Simulation summary

CH2NC(CH3)NC adsorbed on Ni-terminated δ-Ni2Si(100) (axes b < a < c) by rev-vdW-DF2 -> nearest-neighbour C_ads–Ni_surf distance 1.77 Å, nearest-neighbour N_ads–Ni_surf distance 1.96 Å, longest C–N bond in the adsorbed species 1.42 Å, r(C–C) within the adsorbate 1.50 Å
adsorbed cyclo-CH2CH2CH2CH2CH on the (111) surface of nickel by rev-vdW-DF2 -> nearest-neighbour C_ads–Ni_surf distance 2.10 Å, maximum C–C bond distance in the adsorbate 1.55 Å, longest C–H bond in the adsorbed species 1.15 Å
CH3CHCHC/NiAl(110) with mixed Al/Ni termination by rev-vdW-DF2 -> nearest-neighbour C_ads–Ni_surf distance 1.89 Å, nearest-neighbour C_ads–Al_surf distance 2.05 Å, maximum C–C bond distance in the adsorbate 1.50 Å, internal C-H bond length of the adsorbate 1.10 Å